The band of the Hf-O stretch of O bonded to Hf and Mo (mixed with the antisymmetric Hf-N stretch of NH bonded to two Hf and Mo; the higher in wavenumber of 2 such; one mode per cell) at the reacting site after the step N-H* + MoO2Cl2 → N-MoO2Cl* + HCl on aminated monoclinic HfO2(001) with 3.8 bridging NH2 and 3.8 bridging OH per nm² (1.1 nm² per periodic cell) was studied in r2SCAN+rVV10 (remark: the product may have lower forms), where its mean length of the stretching bonds equals 2.203 Å and its Cartesian force constant between the bond's two atoms (along the bond) equals 2.0 eV/Å².